First-principles data

Sc2AlN3 [Immm, orthorhombic]; DFT-PBE; density ρ 4.147 g/cm3; ⟨d_NN⟩ 2.141 Å; unit-cell parameter a 3.085 Å; cell parameter along the b axis 4.466 Å; length of lattice vector c 9.237 Å; avg. distance from Al to its 6 NNs 2.149 Å
NaAgIn2Se4 [Pc, monoclinic], 2:2 superlattice; DFT (r2SCAN); direction-averaged hole mass m_h (harmonic mean) 0.376 m₀
BaSrZr2O6 [Pmma, orthorhombic], 2:2 superlattice; MACE-MPA-0 (machine-learned potential); cell volume per atom 15.1 Å³/atom
In6AsPSb4 [P3m1], 2 + 2 superlattice; DFT-PBEsol; theoretical energy band gap 0.00 eV
NaLiAl2S4 [P3m1, trigonal], 2:2 superlattice; SevenNet-l3i5 (machine-learned potential); cell volume per atom 22.3 Å³/atom
Ta6SnSb [F4132, cubic], 2:2 superlattice; PET-OMAD-S (machine-learned potential); G_VRH 77.62 GPa; Young's modulus E in the Hill approximation 204.1 GPa
NbVO4 [Cmmm, orthorhombic], 1:1 superlattice; SCAN; electronic DOS in a window of about ±0.4 eV centered on the Fermi energy 0.300 states/eV per atom; spin polarization near the Fermi level 76.37 %; largest on-site spin moment 1.605 μ_B
gallium(II) telluride, free-standing 2D crystal, bilayer, parallel stacking, Te above a hollow site; PBE+D3(BJ); adhesion energy between the two layers 0.305 J/m²
WMoCo3Ni3 [P-6m2, hexagonal], 1:1 superlattice; DFT (LDA); theoretical energy band gap 0.00 eV
MoWS2Te2 [P3m1, trigonal], 1:1 superlattice; PBE+D3(BJ); cell volume per atom 20.3 Å³/atom
InGaTe2, sheet, two layers, parallel, Te over Te; PBE+D3(BJ); adhesion energy between the two layers 0.183 J/m²
HfZrSe2Te2 [Pm, monoclinic]; DFT-PBEsol; electronic DOS in a window of about ±0.4 eV centered on the Fermi energy 0.245 states/eV per atom
SnZnSe2, sheet, two layers, parallel, Se over a hollow; DFT (LDA); adhesion energy between the two layers 0.259 J/m²
AlInGa2Sb4 [P222, orthorhombic], 1:1 superlattice; AM05; theoretical energy band gap 0.00 eV
Cs2SnGeI4Br2 [Pmmm, orthorhombic], 1:1 superlattice; PET-OMat-S (machine-learned potential); heat of formation -1.07 eV atom⁻¹
zirconium(IV) sulfide, free-standing 2D crystal, bilayer, one layer rotated by 180°, S directly above Zr; PBE+D3(BJ); E_vac − E_CBM 5.37 eV